{"compound": "intermetallic Fe₂Pd₇Pt₂", "space_group": "P1̄", "method": "DFT (r2SCAN)", "calculated electronic band gap [eV]": 0.00}
{"compound": "C30H30Dy2N2O16", "space_group": "P-1", "method": "hybrid DFT (HSE06)", "remark": "4f levels left out", "calculated electronic band gap [eV]": 4.41}
{"compound": "sodium titanium fluoride (Na₅Ti₂F₁₃)", "space_group": "C2/m", "method": "hybrid DFT (HSE06)", "calculated electronic band gap [eV]": 6.23}
{"compound": "rubidium calcium manganese chloride (Rb₃CaMn₂Cl₉)", "space_group": "P3̄m1", "method": "hybrid DFT (HSE06)", "calculated electronic band gap [eV]": 5.77}
{"compound": "SrAsS3", "space_group": "P1", "method": "r2SCAN+rVV10", "calculated electronic band gap [eV]": 1.88}
{"compound": "Eu5(BO3)3Cl", "space_group": "C2221", "method": "hybrid DFT (HSE06)", "calculated electronic band gap [eV]": 2.33}
{"compound": "silver cobalt uranium sulfide (Ag₂Co₂US₆)", "space_group": "C2/m", "method": "DFT (r2SCAN)", "calculated electronic band gap [eV]": 0.00}
{"compound": "ordered Zr₀.₂₅Ti₀.₇₅N", "space_group": "Pm3̄m", "method": "hybrid DFT (HSE06)", "calculated electronic band gap [eV]": 0.00}
{"compound": "FrPH₂", "space_group": "Pmmn", "method": "hybrid DFT (HSE06)", "calculated electronic band gap [eV]": 2.58}
{"compound": "sodium strontium silicide (Na₁₀SrSi₁₂)", "space_group": "I4̄3m", "method": "hybrid DFT (HSE06)", "calculated electronic band gap [eV]": 1.36}
{"compound": "BaMgBiI", "space_group": "R-3m", "method": "hybrid DFT (HSE06)", "calculated electronic band gap [eV]": 1.73}
{"compound": "sodium silver manganese chloride (NaAg₂MnCl₆)", "space_group": "P1", "method": "hybrid DFT (HSE06)", "calculated electronic band gap [eV]": 0.22}
{"compound": "LaScGe", "space_group": "I4/mmm", "method": "DFT (r2SCAN)", "calculated electronic band gap [eV]": 0.00}
{"compound": "silver scandium neptunium sulfide (Ag₂Sc₂NpS₆)", "space_group": "C2/m", "method": "DFT (r2SCAN)", "calculated electronic band gap [eV]": 1.24}
{"compound": "intermetallic La₄RuPt₂", "space_group": "Pbam", "method": "DFT (r2SCAN)", "calculated electronic band gap [eV]": 0.00}
{"compound": "C₃H₅BrN₂O", "space_group": "P2₁/c", "method": "hybrid DFT (HSE06)", "calculated electronic band gap [eV]": 5.13}